- Hf2ZrNi2Pd2As4 (Pm): r²SCAN electrons per atom (filled shells, Hf 5d) 3.1, band centre from the Fermi level (filled shells, Hf 5d) -3.30 eV, electrons per atom (filled shells, Zr 4d) 3.1, band centre from the Fermi level (filled shells, Zr 4d) -3.13 eV, electrons per atom (filled shells, Ni 3d) 8.9, band centre from the Fermi level (filled shells, Ni 3d) -2.38 eV
- AuLa₂S₄ (P2₁/c, #14): r²SCAN electrons per atom (filled shells, La 5d) 1.8, electrons per atom (filled shells, La 4f) 0.2, band centre from the valence band top (filled shells, La 4f) -1.52 eV, electrons per atom (filled shells, Au 5d) 9.5, band centre from the valence band top (filled shells, Au 5d) -3.38 eV, electrons per atom (filled shells, S 3p) 4.6